Simulation summary

Formula; Symmetry; System; Theory; Remark; Isotropic part of the ¹⁷O hyperfine tensor [MHz]; Anisotropic part b of the ¹⁷O hyperfine interaction (A∥ = a_iso + 2b) [MHz]; ¹⁷O quadrupole coupling constant [MHz]; η; Spin-up minus spin-down electron count in the atom's Voronoi cell [electrons]; net s-electron spin within the atom's projector augmented-wave sphere [electrons]
monoclinic HfO2; P21/c; Lu on Hf's site next to interstitial Cu, charge -1, spin 1/2, about C1 symmetry, nucleus: O with 4 Hf at 2.08 to 2.30 Å and 1 Cu at 2.22 Å, 2.22 Å from the atom with the most spin; DFT-HSE06; this charge is never the stable one; -50.2; -10.0; 1.21; 0.15; 0.073; 0.006